{"formula": "ordered CoTeCl₀.₅Br₀.₅", "sg": "Pmm2, no. 25", "xc": "r²SCAN", "remark": "doubtful: it includes the strain energy of another functional's geometry", "formation energy per atom [eV/atom]": -0.39}
{"formula": "stannite Cu₂HgSiTe₄", "case": "Pb replacing Cu (Pb(Cu)), site fraction 1/10", "xc": "HSE06", "remark": "doubtful: it includes the strain energy of another functional's geometry", "substitution energy [eV]": 1.52}
{"formula": "Pt₃Sc₂Sn", "sg": "P3̄m1, no. 164", "xc": "HSE06", "density of states within about 0.4 eV of the Fermi energy [states/eV per atom]": 0.378}
{"formula": "Cu₄Nb₄Si₄Ta", "sg": "I4/m, no. 87", "case": "neutral Si vacancy (V(Si)), 26-atom supercell", "xc": "HSE12s", "density of states within about 0.4 eV of the Fermi energy [states/eV per atom]": 0.330}
{"formula": "Pt₄Ta₃", "case": "(110)-cut slab, slab thickness of about 7 Å", "xc": "HSE06", "density of states within about 0.2 eV of the Fermi energy [states/eV per atom]": 0.468}
{"formula": "Sr4STe2Se", "sg": "Cmmm", "xc": "HSEsol", "remark": "doubtful: it includes the strain energy of another functional's geometry", "mixing energy relative to Sr₄SSe₃ and Sr₄STe₃ in the Cmmm structure [meV atom⁻¹]": 41.36}
{"formula": "hexagonal H₃LaO₃(0001) slab", "sg": "P6₃/m, no. 176", "case": "3.8 Å slab", "xc": "MS1", "surface energy per unit area [J m-2]": 0.34}
{"formula": "NaAgIn2Te4", "sg": "I-42m", "case": "(100) surface, 16.0 Å film", "xc": "HISS", "VBM depth below vacuum [eV]": 5.59}
{"formula": "Cs₂Se₄TlV(1 0 0) slab", "sg": "I4̄2m, no. 121", "case": "12.7 Å slab", "xc": "r²SCAN+D3(BJ)", "VBM depth below vacuum [eV]": 5.44}
{"formula": "HfMnRuTi", "sg": "F4̄3m, no. 216", "xc": "PBEsol", "density of states within about 0.4 eV of the Fermi energy [states/eV per atom]": 0.853, "spin polarisation in the vicinity of the Fermi level [%]": -22.67, "maximum local spin moment [μ_B]": 0.429, "MAE per atom (> 0 for easy axis) [meV atom⁻¹]": 0.000, "uniaxial magnetocrystalline anisotropy constant K_u (positive for easy axis) [MJ/m³]": 0.000, "μ_orb of the most magnetic element [μ_B]": 0.015}
{"formula": "ordered Zr₀.₂₅Ti₀.₇₅Au", "sg": "P4mm, no. 99", "case": "neutral Ti vacancy (V(Ti)) (next to 6 Au, 6 Ti and 2 Zr), 32-atom supercell", "xc": "HSE06", "density of states within about 0.4 eV of the Fermi energy [states/eV per atom]": 0.501}
{"formula": "LaScRhSi2", "sg": "I-4m2", "case": "neutral Rh-on-Sc antisite, 25-atom cell", "xc": "r²SCAN+rVV10", "density of states within about 0.4 eV of the Fermi energy [states/eV per atom]": 0.403}
{"formula": "ilmenite-type calcium metastannate", "case": "Cu replacing Ca (Cu(Ca)), site fraction 1/8", "xc": "HSE06", "calculated ε(lowest unoccupied) − ε(highest occupied) [eV]": 2.813, "M_tot per cell [μ_B]": 1, "maximum local spin moment [μ_B]": 0.801}
{"formula": "CoNiSn₄", "sg": "R3̄m, no. 166", "xc": "LDA", "density of states within about 0.2 eV of the Fermi energy [states/eV per atom]": 0.423}
{"formula": "In₃Pd₁₃", "sg": "Amm2, no. 38", "case": "neutral Pd vacancy (V(Pd)) (site 2 of 7), 32-atom supercell", "xc": "GAM", "density of states within about 0.4 eV of the Fermi energy [states/eV per atom]": 0.791}
{"formula": "InAlAsSb", "sg": "Pmn21", "case": "(110) surface, 3.7 Å film", "xc": "HSE06", "calculated minimum direct band gap [eV]": 2.395}
{"formula": "TiSbSe4", "sg": "C2/m", "case": "sheet, 3 layers", "xc": "r²SCAN+D3(BJ)", "⟨d_NN⟩ [angstrom]": 2.595, "out-of-plane distance between the outermost atoms [angstrom]": 15.30, "mean spacing of neighbouring layers [angstrom]": 6.080}
{"formula": "InPd₂Sb(0 0 1) slab", "sg": "P2₁/c, no. 14", "case": "12.3 Å slab", "xc": "PET-MAD-S 1.6 (machine-learned potential)", "surface energy per unit area [J m-2]": 1.16}
{"formula": "ordered Ba₀.₅Sr₀.₅Al₂S₂Se₂", "sg": "C222, no. 21", "xc": "PBEsol", "formation energy per atom [eV/atom]": -1.37}
{"formula": "Al₃CuTi₂", "sg": "P3m1, no. 156", "case": "neutral antisite Al on the Ti sublattice (Al(Ti)) (next to 3 Al, 3 Cu and 6 Ti), 24-atom supercell", "xc": "r²SCAN", "density of states within about 0.4 eV of the Fermi energy [states/eV per atom]": 0.656}
{"formula": "ordered Mg₀.₂Cd₀.₈Se", "case": "(010)-cut slab, around 9 Å thick, {110} surface in the parent cubic setting, substitutional S on the outermost Se sites", "xc": "PBEsol", "⟨d_NN⟩ [angstrom]": 2.488, "out-of-plane distance between the outermost atoms [angstrom]": 6.486, "minimum distance d_min from a substitution site to any atom in the rest of the slab [angstrom]": 2.411}
{"formula": "Al₂As₃Ga(1 0 0) slab", "sg": "Pmn2₁, no. 31", "case": "8.0 Å slab", "xc": "TASK", "VBM depth below vacuum [eV]": 5.60}
{"formula": "L12 NbRu3", "sg": "Pm-3m", "case": "Rh substituting for Nb, 1 in 8", "xc": "LDA", "remark": "doubtful: it includes the strain energy of another functional's geometry", "substitution energy [eV]": 1.23}
{"formula": "chromium dinitride", "sg": "P6̄m2, no. 187", "xc": "r²SCAN+rVV10", "remark": "doubtful: it includes the strain energy of another functional's geometry", "formation energy per atom [eV/atom]": -0.41}